Calculated properties

Task: estimate the a fit to the RPA's screening (on r²SCAN's bands) result for Ag2ZnTeI2 (Pmn21).
Answer: range-separation parameter μ 1.18 Å⁻¹

Task: estimate the phonons alone in PBEsol, at 300 K result for LaMg₂P₂ (P3̄m1, trigonal).
Answer: electron mean free path λ (300 K) 6.6 nm

Task: estimate the DFT (r2SCAN) result for Sr₂CdWO₆ (P2₁/c, monoclinic).
Answer: E_f -2.6 eV atom⁻¹

Q: What does r²SCAN+rVV10 with independent particles and HSE06's gap, at long wavelengths give for Hg₂SnF₄ (I4/m, tetragonal)?
A: The Δn(ω→0) in the IPA is 0.363 and the long-wavelength refractive index (IPA) is 2.09.

Task: estimate the r²SCAN+rVV10 result for CoSeI (Pmmn, orthorhombic).
Answer: width of the hyperbolic energy window 0.10 eV, CIELAB chroma 5, L* 68, CIELAB a* 2, b* value 5 and smallest principal value of ħω_p 0.74 eV

Q: What does Boltzmann equation in PET-MAD, on a structure that the potential relaxed and DFT didn't give for RbTiBO₄ (P31m, trigonal) (temperature: 300)?
A: The ratio of coherences' conductivity κ_C to total lattice thermal conductivity at 300 K (Boltzmann equation, machine-learned force field) is 21 %, the MLIP-BTE ratio of four-phonon to total scattering for heat-conducting modes at T = 300 K is 10 % and the phonon MFP at 50% of cumulative κ_L at 300 K from the Boltzmann transport equation with an MLIP is 6.6 nm.

Q: What does DFT (r2SCAN) give for AcPdGe (P6̄m2, hexagonal)?
A: The mass density is 9.01 g/cc, the cohesive energy E_c is 4.80 eV atom⁻¹ and the density of states at the Fermi energy is 0.768 per eV per atom.

Task: estimate the DFT (r2SCAN) result for RbIrSeS (P3m1, trigonal).
Answer: calculated electronic band gap 1.4 eV

Task: estimate the DFT (r2SCAN) result for double perovskite Sr₂LuBiO₆.
Answer: E_f -2.7 eV atom⁻¹

Q: What does the Bethe-Salpeter equation (on r²SCAN's bands) give for Na₃ScBr₆ (C2, monoclinic)?
A: The Bethe-Salpeter binding energy E_b of the first singlet exciton is 1.667 eV, the E(first bright exciton) − E(S_1) is 186 meV, the total oscillator strength of the first bright excitonic transition is 0.15 per nm³, the oscillator strength f of the lowest-energy bright exciton, maximized over light polarization is 0.4 per nm³ and the singlet–triplet exchange splitting of the lowest exciton is 152.1 meV.

Q: What does DFT (r2SCAN) give for rock-salt SnP (Fm-3m)?
A: The E_f is 0.0 eV atom⁻¹.

Q: What does hybrid DFT (HSE06) give for Li₂VOF₅ (Imm2, orthorhombic)?
A: The calculated smallest valence-to-conduction band separation at the same k-point is 5.12 eV.